DFT results

Calculations on LaOI on WTeS with r²SCAN+rVV10 with HSE06 band edges (remark: this method failed a lab check: barrier for holes) yield a VBO (WTeS − LaOI) of 0.968 eV. With r²SCAN+rVV10 with HSE06 band edges, we obtain for HfSSe on ZrSSe (remark: this method failed a lab check: barrier for holes) a VBO (ZrSSe − HfSSe) of -0.117 eV. Calculations on a bilayer with CdBr₂ on top of ZrSSe with r²SCAN+rVV10 with HSE06 band edges (remark: this method failed a lab check: barrier for holes) yield a VBO (ZrSSe − CdBr₂) of 1.57 eV. Calculations on a bilayer with PtS₂ on top of WTeSe with r²SCAN+rVV10 with HSE06 band edges (remark: this method failed a lab check: barrier for holes) yield a VBO (WTeSe − PtS₂) of 1.46 eV. With r²SCAN+rVV10 with HSE06 band edges, we obtain for a bilayer with PtSe₂ on top of MoₓW₁₋ₓTe₂ (x = 0.75) (remark: this method failed a lab check: barrier for holes) a VBO (Mo₀.₇₅W₀.₂₅Te₂ − PtSe₂) of 0.699 eV. Calculations on a bilayer with LaOI on top of ZrSeS with r²SCAN+rVV10 with HSE06 band edges (remark: this method failed a lab check: barrier for holes) yield a VBO (ZrSeS − LaOI) of 0.731 eV. Calculations on a bilayer with Bi₂Te₃ on top of PbI₂ with r²SCAN+rVV10 with HSE06 band edges (remark: this method failed a lab check: barrier for holes) yield a VBO (PbI₂ − Bi₂Te₃) of -1.19 eV. Calculations on ZrSSe on Mo0.75W0.25Te2 with r²SCAN+rVV10 with HSE06 band edges (remark: unreliable, as it has next to no gap; this method failed a lab check: barrier for holes) yield a VBO (Mo₀.₇₅W₀.₂₅Te₂ − ZrSSe) of 1.16 eV. With r²SCAN+rVV10 with HSE06 band edges, we obtain for a bilayer with BiI₃ on top of GeSe (remark: this method failed a lab check: barrier for holes) a VBO (GeSe − BiI₃) of 1.79 eV. Calculations on BN on ZrSe3 with r²SCAN+rVV10 with HSE06 band edges (remark: this method failed a lab check: barrier for holes) yield a VBO (ZrSe₃ − BN) of 0.913 eV. Calculations on a bilayer with PtTe₂ on top of HfS₃ with r²SCAN+rVV10 with HSE06 band edges (remark: unreliable, as it has next to no gap; this method failed a lab check: barrier for holes) yield a VBO (HfS₃ − PtTe₂) of -1.88 eV. With r²SCAN+rVV10 with HSE06 band edges, we obtain for BiOCl on ZrS2 (remark: this method failed a lab check: barrier for holes) a VBO (ZrS₂ − BiOCl) of 1.17 eV.